We ran AM05 on Au2 Cu1 Pd6 Zn3 [Cmmm, #65] (remark: doubtful: it includes the strain energy of another functional's geometry) and found that its Pd2AuZn–Pd2CuZn mixing energy (P4/mmm endmembers as reference) is 12.93 meV/atom.